DFT results

compound  case  theory  remark  stable charge across the gap of Si [e]
an O dangling bond (backed by one Si) near the interface of SiO2 on Si(001) (model 2)  3.8 Å into the amorphous SiO2 from interface 2  HISS  one site in one model; shallow levels aren't counted; its depth differs with its charge  -1